Simulation summary

Crystal; Symmetry; Case; Theory; Remark; Result
BaGa2Si2 (100) surface; Cmcm; 4.3 Å thick film; DFT (PBEsol); doubtful; average DOS within approximately ±0.2 eV of the Fermi level 0.616 states/eV per atom
Ag2In3 (100) surface; C2/m; 9.0 Å thick film; hybrid DFT (HSE06); doubtful; average DOS within approximately ±0.2 eV of the Fermi level 0.329 states/eV per atom
Au2Bi3 (0001) surface; P6_3/mmc; 20.0 Å thick film; DFT (LDA); -; average DOS within approximately ±0.2 eV of the Fermi level 0.500 states/eV per atom
CaNiAgGe; P4/nmm; (101) surface, 11.0 Å film; MS1; -; average DOS within approximately ±0.2 eV of the Fermi level 0.425 states/eV per atom
Hf4O; -; film, in (010) orientation,, thickness t ≈ 14 Å; DFT (PBEsol); -; average DOS within approximately ±0.2 eV of the Fermi level 0.834 states/eV per atom
ScHfIr2; I4/mmm; -; DFT (PBEsol); -; "average DOS within approximately ±0.2 eV of the Fermi level 0.476 states/eV per atom; mean magnitude of the group velocity on the Fermi surface 5.519 10⁵ m/s; Hill shear modulus 73.70 GPa; aggregate Young's modulus Y (VRH) 197.2 GPa; second-order elastic constant C11 285.3 GPa; second-order elastic constant C12 139.6 GPa"
SrPtIn4 (110) surface; Cmcm; 4.4 Å thick film; WC; -; average DOS within approximately ±0.2 eV of the Fermi level 0.708 states/eV per atom
LaPtAs; -; film, in (110) orientation,, ~7 Å thick, indexed on the ordered crystal's axes; DFT (PBEsol); -; average DOS within approximately ±0.2 eV of the Fermi level 0.414 states/eV per atom
Sr2PdAuIn4 (010) surface; Amm2; 4.6 Å thick film; DFT (r2SCAN); -; average DOS within approximately ±0.2 eV of the Fermi level 0.748 states/eV per atom
LaRu2Sb2; -; film, in (101) orientation,, thickness t ≈ 8 Å (ordered-cell indices), As substitution at the outermost Sb sites; hybrid DFT (HSE06); -; "average DOS within approximately ±0.2 eV of the Fermi level 0.281 states/eV per atom; spin polarisation near the Fermi level -14.62 %; max. atomic spin moment m_s 0.744 Bohr magnetons"
Hf4RuZn3 (110) surface; P4/mmm; 6.9 Å thick film; DFT (r2SCAN); -; average DOS within approximately ±0.2 eV of the Fermi level 0.959 states/eV per atom
YRhSb (110) surface; F-43m; 9.1 Å thick film; DFT (PBEsol); -; average DOS within approximately ±0.2 eV of the Fermi level 0.731 states/eV per atom